{"compound": "hydroxylated (1̄11) face of monoclinic-phase HfO₂ bearing 2.3 terminal and 2.3 bridging OH groups per square nanometer", "system": "surface Hf atom (bonded to 6 O, and to O of the adsorbate; 1.8 Å below the adsorbate-free surface's top heavy atom) beside intact adsorbed H2O2, coverage 0.76 per nm²", "method": "PBEsol ΔSCF on r2SCAN+rVV10 geometries", "remark": "its lab check passed, but had no case like this; its calibration, in a metal, may not carry over; less sure for a transition metal in a compound", "Hf 4f7/2 XPS binding energy referred to the vacuum level of the surface before adsorption and calibrated to a single measured peak [eV]": 21.07}
{"compound": "wurtzite AlN co-doped with Zn (8.33% of cation sites) and Zr (8.33% of cation sites)", "system": "(0001) film at +2% biaxial strain, one quasi-random Al40Zn4Zr4N48 cell, single domain", "method": "DFT (r2SCAN)", "remark": "the same calculation in r2SCAN+rVV10 missed its lab check", "substrate-clamped piezoelectric constant d33,f in the out-of-plane direction [pm/V]": 8.00}
{"compound": "amorphous InGaZnO4 of low density (4.75 g/cm³)", "system": "Zn atom (bonded to 4 O; 3.00 Å from the defect) at interstitial H (charge -1; as a hydroxyl; nearest metals Ga at 2.4 Å, Zn at 2.5 Å, In at 2.5 Å, Zn at 3.0 Å and In at 3.0 Å)", "method": "DFT (r2SCAN)", "remark": "not checked against measurements; a learned potential made the glass; it may ionize in a larger cell; metals trap two of the electrons, and in HSE06 such forms are almost never as stable as charge +1; without the cell's charged background, about 0.2 eV higher per unit of positive charge; with the core hole its sign may differ", "initial-state Zn 1s core-level shift (CLS) from the mean Zn binding energy in the defect-free film [eV]": 0.20, "initial-state Zn 1s core-level binding energy shift relative to the same atom in the defect-free structure [eV]": 0.20}
{"compound": "the (118)[1-10] symmetric tilt grain boundary in C11b WSi2", "method": "PBEsol with spin–orbit coupling + Landauer transport", "remark": "the same calculation in r2SCAN missed its lab check on pure metals' clean boundaries; sensitive to the cell, as the crystal has few channels; may not be converged", "area-specific resistance [fΩ m²]": 9.88, "mean electron reflection probability [%]": 61.5, "conductance per area from the Landauer formula [×10¹⁵ S/m²]": 0.06230}
{"compound": "gaseous BMe(NEtMe)⁺", "system": "singlet, cation of: (ethylmethylamido)(methyl)boron", "method": "ωB97X-D3(BJ)", "ZPE [eV]": 4.138}
{"compound": "clean Ru(0001)", "system": "reaction [C2F3O2]* + HfCp(NMe2)3 → NMe2* + [C2F3O2]Hf(C5H5)(NMe2)2* (HfCp(NMe2)3 = (cyclopentadienyl)tris(dimethylamido)hafnium) at a full inhibitor layer of CF3COOH (bound by CF3COOH → C2O2F3* + ½ H2; 6.3 per nm²), 1.57 nm² cell, gas at 10 Pa", "method": "transition-state theory on optB88-vdW//r2SCAN+rVV10", "remark": "not checked against measurements; a surface atom is drawn up, over an unknown barrier; from a constrained structure, not a true saddle; its electronic state is in doubt; the adsorbed precursor is ionized, so this holds only at about one per cell; the final products' energy is unknown; with estimated vibrations", "log10 of the net turnover frequency in s⁻¹ at 150 °C, neglecting competing reactions": -91.0, "log10 of the net turnover frequency in s⁻¹ at 250 °C, neglecting competing reactions": -75.0, "log10 of the net turnover frequency in s⁻¹ at 350 °C, neglecting competing reactions": -64.0}
{"compound": "rutile magnesium difluoride", "system": "Sn-on-Mg substitution", "method": "hybrid DFT (HSE06)", "remark": "a charge may not be stable", "0–0 transition energy for electron capture starting from charge state +1 [eV]": 4.97, "lattice relaxation energy for electron capture by the +1 charge state [eV]": 2.22, "mean phonon energy ħω for electron capture at q = +1 [meV]": 63, "S (Huang–Rhys, lower bound) for e⁻ capture at q = +1": 35.2, "classical activation energy for non-radiative electron capture by a centre of charge +1 [eV]": 0.85, "PL band maximum ħω_max for radiative capture of a CBM electron in charge state +1 [eV]": 2.74}
{"compound": "an isolated pair of neutral Ga and Te atoms", "system": "lowest electronic state found, relative to the separate atoms", "method": "scalar-relativistic CCSD(T)", "remark": "not checked against measurements", "potential energy of interaction with the atoms 0.8 Å apart [eV]": 470.6, "potential energy of interaction with the atoms 0.9 Å apart [eV]": 285.9, "potential energy of interaction with the atoms 1 Å apart [eV]": 175.2, "potential energy of interaction with the atoms 1.1 Å apart [eV]": 109.6, "potential energy of interaction with the atoms 1.2 Å apart [eV]": 69.80, "potential energy of interaction with the atoms 1.3 Å apart [eV]": 44.92}
{"compound": "diamond cubic Si", "space_group": "Fd-3m", "system": "interstitial C next to interstitial H, charge 0, spin 1/2, about C1 symmetry, nucleus: C with 1 H at 1.10 Å and 3 Si at 1.84 to 1.91 Å, part of the defect, 1.84 Å from the atom with the most spin", "method": "DD-PBE0 on HSE06 geometries", "∫(ρ↑ − ρ↓) dV over the atom's Voronoi cell [electrons]": 0.016}
{"compound": "Au2 Sc2 Sn1", "space_group": "P4/mbm", "system": "r2SCAN structure", "method": "PBEsol + Boltzmann transport with a constant relaxation time", "remark": "the same calculation in r2SCAN missed its lab check on Hall coefficients for a constant mean free path; so anisotropic that a polycrystal's value can lie far from the mean", "initial slope dρ_H/dB of the ordinary Hall resistivity for B ∥ a at 295 K (negative if electron-like) [×10⁻¹⁰ m³/C]": -1.17, "ordinary Hall resistivity per unit field ρH/B at 295 K for weak B along c (negative for electron-like conduction) [×10⁻¹⁰ m³/C]": 2.43, "directionally averaged low-field Hall coefficient R0 at T = 295 K [×10⁻¹⁰ m³/C]": 0.032}
{"compound": "bare Mo(110)", "system": "reaction C4H9S* → C4H8 + SH* at a full inhibitor layer of butanethiol (bound by BuSH → C4H9S* + ½ H2; 5.9 per nm²), 1.54 nm² cell", "method": "r2SCAN+rVV10", "remark": "this method missed its lab check on layers' densities and losses; a higher saddle may lie on the way", "activation energy Ea [eV]": 1.76, "largest Ea from a path minimum [eV]": 1.97}
{"compound": "elementary step cyclo[CCH(O)CH₂CH₂CCHCH₂CH₂]* → cyclo[CCH(O)CH₂CH₂CCHCH₂CH]* + H* on the Rh(111) surface", "method": "optB88-vdW//rev-vdW-DF2", "remark": "not checked against measurements", "ΔE_rxn (species adsorbed separately) [eV]": -0.34}
{"compound": "a-SiO₂/(010) β-Ga₂O₃ heterostructure", "system": "O atom (bonded to 4 Ga at 1.87 to 2.16 Å; 5.4 Å into the β-Ga2O3 from the interface) in a stack", "method": "HSE06 ΔSCF", "remark": "atoms' shifts narrowly missed their lab check; one small model of the interface", "ΔEB(O 1s) relative to the average inside β-Ga₂O₃ [eV]": 0.12}
{"compound": "α-quartz silicon(IV) oxide", "system": "H–Ga complex (Hᵢ–Ga_Si), net spin 1 μB at charge -1 and 0 μB at charge -2, in a metastable form at charge -1", "method": "DD-r2SCAN", "remark": "one charge is never the lowest (negative U); the pair isn't bound at some charges; one vibration describes it poorly; such barriers missed their lab check, and real ones can be far lower", "classical electron trapping barrier from configuration-coordinate potential energy curves, defect charge -1 before capture [eV]": 0.03, "Marcus barrier for electron capture in charge state -1 [eV]": 0.01}
{"compound": "the reaction BHOC(CH3)(CHC(CH3)(O))* → acac* + BH* on Ir(111)", "system": "acac: acetylacetonate", "method": "optB88-vdW//rev-vdW-DF2", "remark": "not checked against measurements", "ΔE_rxn (species adsorbed separately) [eV]": 0.16}
{"compound": "TiBr4 adsorbed on Al-terminated γ-TiAl(110)", "method": "r2SCAN+rVV10//rev-vdW-DF2", "remark": "the same calculation in rev-vdW-DF2 missed its lab check; the slab's lower magnetic state isn't used", "energy of adsorption (negative = exothermic) [eV]": -2.56, "ΔEf (vs. Ti(s), HBr(g), H₂(g)) [eV]": -7.72}
{"compound": "rhodium aluminide", "space_group": "Pm3̄m", "system": "free-standing 1.12 nm thick (111) film, 13 atomic layers, both faces Al-terminated, 300 K, current along [10-1]", "method": "RPBE on rescaled r2SCAN geometries", "remark": "not checked against measurements", "ballistic conductance per unit width for a Fermi level shift of -0.2 eV [G₀/nm]": 8.16, "ballistic conductance per unit width for a Fermi level shift of -0.1 eV [G₀/nm]": 8.33, "ballistic conductance per unit width for a Fermi level shift of +0.1 eV [G₀/nm]": 7.30, "ballistic conductance per unit width for a Fermi level shift of +0.2 eV [G₀/nm]": 5.36}
{"compound": "gas-phase dissociation HfCp(NH2)2 → Hf(NH2)2 + Cp", "method": "r2SCAN-D4//ωB97X-D3(BJ)", "remark": "not checked against measurements; the spin-orbit correction may lower a closed shell slightly too much", "D_0 [eV]": 4.59}
{"compound": "HfSiO4", "space_group": "I41/amd", "system": "Zn on Si's site", "method": "hybrid DFT (HSE06)", "full width at half maximum of the emission band at 300 K for electron capture at charge -1 [eV]": 0.62}
{"compound": "antipolar orthorhombic (Pbca) Hf₀.₅Zr₀.₅O₂ doped with 6.25 cat.% Co, charge-compensated by oxygen vacancies on 3.12% of the O sites", "system": "stress-free, one quasi-random Hf15Zr15Co2O62 cell", "method": "r2SCAN+rVV10", "volume per cation [Å³]": 33.22, "total spin magnetic moment per cell, from a ferromagnetic starting configuration [μB]": 6}
{"compound": "the gas-phase dissociative ionization e⁻ + SiH3O → SiH3⁺ + O + 2 e⁻", "system": "parent molecule: siloxy radical", "method": "CCSD(T)//ωB97X-D3(BJ)", "remark": "not checked against measurements", "thermodynamic threshold (T = 0 K) [eV]": 12.61}
{"compound": "the aqueous conversion of [Fe(C6H4NO2)(H2O)4]²⁺ (octahedral, sextet, ligand bound by 1 carboxyl O and 1 ring N) to [Fe(C6H5NO2)(OH)(H2O)3]²⁺ (octahedral, sextet, ligand bound by 2 carboxyl O, protonated at ring N)", "system": "balanced by liquid water; ligand, in any protonation state: picolinate", "method": "PBE0-D3(BJ)/SMD//B3LYP-D4 with no outer waters", "remark": "not checked against measurements", "ΔG°(25 °C) [kJ/mol]": 22.8}
{"compound": "amorphous In-Ga-Zn-O (In:Ga:Zn = 2:3:1)", "system": "H atom (neighbours Ga at 1.63 Å (which has 4 O), Ga at 2.00 Å (5 O); nearest O at 2.41 and 2.53 Å) at an O vacancy holding one H (charge 0; as H on metal; the missing O was bonded to 2 In and 2 Ga; nearest metals In at 1.7 Å, Zn at 1.8 Å, Ga at 2.2 Å, Ga at 3.2 Å and Ga at 3.6 Å)", "method": "DFT (r2SCAN)", "remark": "a learned potential made the glass; it may ionize in a larger cell; this form is never the stable one in HSE06", "s contribution to the local spin moment in the PAW sphere [electrons]": 0.008}
{"compound": "gas-phase reaction cyclo[C(CH2CH3)CH2CH2CH2CH2CH] → cyclo[C(CHCH2)CH2CH2CH2CH2CH] + H2", "method": "rev-vdW-DF2//PBE0-D3(BJ)", "remark": "not checked against measurements", "reaction enthalpy at 298 K [kJ/mol]": 97.0}
{"compound": "amorphous In-Ga-Zn-O (In:Ga:Zn = 3:2:1)", "system": "Ga atom (bonded to 6 O; 3.31 Å from the defect) at interstitial H (charge -1; as H on metal; nearest metals Ga at 1.6 Å, In at 2.5 Å, In at 2.7 Å, Ga at 3.2 Å and Ga at 3.3 Å)", "method": "DFT (r2SCAN)", "remark": "not checked against measurements; a learned potential made the glass; usually not the lowest form at this charge; includes a lasting rearrangement of the glass; without the cell's charged background, about 0.2 eV higher per unit of positive charge; with the core hole its sign may differ", "initial-state Ga 1s core-level shift (CLS) from the mean Ga binding energy in the defect-free film [eV]": -0.28, "initial-state Ga 1s core-level binding energy shift relative to the same atom in the defect-free structure [eV]": 0.20}
{"compound": "aqueous-phase Si–C scission by HF₂⁻ in the Si(OH)F₂-CH₂SiH₃ cluster model of SiC or SiCO", "system": "3 further explicit waters, etchant at 1 mol/L, associative path", "method": "PBE0-D3(BJ)/SMD//B3LYP-D4", "remark": "this method missed its lab check", "ΔG(separated reactants → reactant complex) at 25 °C [kJ/mol]": 10.5, "Gibbs energy of the first transition state relative to the separated reactants (Si-F forms and Si-O forms, 25 °C) [kJ/mol]": 92.7, "Gibbs free energy at 25 °C of adduct intermediate Int1 referenced to the infinitely separated reactants [kJ/mol]": 51.8, "G_rel of transition state 2 (H transfer and Si–O bond rupture, 25 °C, zero at the isolated reactants) [kJ/mol]": 90.0, "Gibbs energy ΔG of the 2nd intermediate (addition complex) relative to the infinitely separated reactants at 25 °C [kJ/mol]": 25.5, "free-energy change at 25 °C on going from the isolated reactants to the third transition state (formation of the Si-F bond) [kJ/mol]": 71.9}
{"compound": "Hf_W–H_ad defect pair in a free-standing trigonal-prismatic (2H) WSe₂ monolayer", "method": "hybrid DFT (HSE06)", "remark": "the same atoms are lower as another defect; such values missed their lab check", "E(0/1-) - E_VBM [eV]": 0.67, "E_CBM - E(0/1-) [eV]": 1.41, "vacuum-aligned ε(0/-1) [eV]": -4.81}
{"compound": "pristine TiN(100)", "system": "surface Ti atom (bonded to 5 N, and to N of the adsorbate; level with the adsorbate-free surface's top heavy atom; one of 2 alike) beside the adsorbed product of the step SiMe2(NMe2)2 → SiMe2(NMe2)* + NMe2*, coverage 0.86 per nm²", "method": "r2SCAN ΔSCF on r2SCAN+rVV10 geometries", "remark": "its lab check passed, but had no case like this; its calibration, in a metal, may not carry over; the product may have lower forms", "EB(Ti 2p3/2) (EF = 0, calibrated to one experimental line) [eV]": 454.99}
{"compound": "orthorhombic Pca2_1 ZrO₂ with Al and Sc on 6.25% and 6.25% of the cation sites and compensating V_O on 3.12% of the O sites", "system": "stress-free, one quasi-random Zr28Al2Sc2O62 cell, uniform polarization reversal through the tetragonal structure", "method": "r2SCAN+rVV10", "remark": "not checked against measurements; a more distorted form of the stress-free polar phase is lower; the tetragonal structure is distorted; the reversed state isn't stable", "activation energy to reach the tetragonal phase [meV per formula unit]": 11.8}
{"compound": "bare bixbyite In2O3(111)", "system": "reaction In(CH3COO)2* + CH3COOH(g) → In(CH3COO)3* + H* (on O) at a top In atom (originally bonded to 5 O), 1.78 nm² cell", "method": "RPBE//r2SCAN+rVV10", "remark": "not checked against measurements; a state may be metastable", "ΔE_uptake of the ligand [eV]": -0.87}
{"compound": "cluster of 3 Mo atoms on Ti(0001)", "system": "lowest flat-lying form", "method": "DFT (PBEsol)", "remark": "the program warned about an electronic state; the slab's magnetism may be an artefact", "shortest intracluster Mo–Mo distance [Å]": 2.35, "distance to the nearest surface Ti atom [Å]": 2.37, "cluster-projected net spin moment, Hirshfeld scheme [μB]": 0.0, "E_adh (vs. isolated cluster at its as-adsorbed geometry, positive if bound) [eV]": 12.06}
{"compound": "one Cu atom on free-standing monolayer 1H-MoS2 with O in place of one S of the upper face", "system": "at the transition state for passing through", "method": "r2SCAN+rVV10", "Δz from the sheet mid-plane (positive upward) [Å]": -0.09, "QB(Cu) [e]": 0.42, "site-projected moment of Cu (Hirshfeld scheme) [μB]": 0.06, "net spin magnetization [μB]": 1, "shortest copper–oxygen distance [Å]": 2.00, "shortest copper–sulfur distance [Å]": 2.26}